1. tetragonal TbAsO4 (terbium arsenate) (space group I41/amd, no. 141): HSE06 electronic contribution to the dielectric constant 3.22, optical index n 1.79, optical anisotropy Δn 0.110, sub-bandgap reflectance 0.081, α_el 8.05 Å³ per formula unit